compound & system & functional & remark & result \\
\hline
bare Ru(0001) & tris(acetylacetonato)ruthenium adsorbed on a full inhibitor layer of acetic acid (bound by AcOH → C2H3O2* + ½ H2; 7.6 per nm²), 1.57 nm² cell, gas at 10 Pa & transition-state theory on optB88-vdW//r²SCAN+rVV10 & not checked against measurements; with estimated vibrations & log10 of the equilibrium fractional coverage by the intact molecule, ignoring reactions (250 °C) -8.2 \\
pristine TiN(100) & Mo(CO)6 adsorbed on a full inhibitor layer of trimethoxy(propyl)silane (bound by Si(nPr)(OMe)3 → SiC5H13O2* + CH3O*; 1.7 per nm²), less one molecule per cell,, 1.78 nm² cell, gas at 10 Pa & transition-state theory on rev-vdW-DF2//r²SCAN+rVV10 & not checked against measurements; the adsorbed precursor has a lower state, perhaps behind a barrier; with estimated vibrations & log10 of the equilibrium fractional coverage by the intact molecule, ignoring reactions (250 °C) -6.9 \\
bare amorphous HfO2 & tetrakis(dimethylamido)hafnium adsorbed on a full inhibitor layer of (dimethylamino)trimethylsilane (bound by SiMe3(NMe2) → SiC3H9* + C2H6N*; 0.8 per nm²), 1.19 nm² cell, gas at 10 Pa & transition-state theory on HSE06-D3(BJ)//r²SCAN+rVV10 & not checked against measurements; one patch of a glass that a learned potential made; with estimated vibrations & log10 of the equilibrium fractional coverage by the intact molecule, ignoring reactions (250 °C) -2.3 \\
amorphous SiO2 with 4.1 OH per nm² & HfCl4 adsorbed on a full inhibitor layer of phenylphosphonic acid (bound by PhPO3H2 + OH* → PC6H6O3* + H2O; 3.4 per nm²), less one molecule per cell,, 1.45 nm² cell, gas at 10 Pa & transition-state theory on ωB97M-V//r²SCAN+rVV10 & not checked against measurements; one patch of a glass that a learned potential made; the slab has a lower form; with estimated vibrations & log10 of the equilibrium fractional coverage by the intact molecule, ignoring reactions (250 °C) 0.0 \\
bare Mo(110) slab & MoF6 adsorbed on a full inhibitor layer of trimethoxy(propyl)silane (bound by Si(nPr)(OMe)3 → SiC5H13O2* + CH2O* + ½ H2; 2.0 per nm²), 1.54 nm² cell, gas at 10 Pa & transition-state theory on r²SCAN+rVV10 & not checked against measurements; it binds more strongly between the inhibitors; the adsorbed precursor is ionized, so this holds only at about one per cell; with estimated vibrations & log10 of the equilibrium fractional coverage by the intact molecule, ignoring reactions (400 °C) 0.0 \\
bare Cu(111) slab & (ethylcyclopentadienyl)(pyrrolyl)ruthenium adsorbed on a full inhibitor layer of butanethiol (bound by BuSH → C4H9S* + ½ H2; 6.1 per nm²), 1.48 nm² cell, gas at 10 Pa & transition-state theory on optB88-vdW//r²SCAN+rVV10 & not checked against measurements; with estimated vibrations & log10 of the equilibrium fractional coverage by the intact molecule, ignoring reactions (250 °C) -9.4 \\
bare W(110) slab & tris(dimethylamino)silane adsorbed on a full inhibitor layer of aniline (bound by aniline → C6H6N* + ½ H2; 2.7 per nm²), 1.48 nm² cell, gas at 10 Pa & transition-state theory on rev-vdW-DF2//r²SCAN+rVV10 & not checked against measurements; with estimated vibrations & log10 of the equilibrium fractional coverage by the intact molecule, ignoring reactions (250 °C) -8.1 \\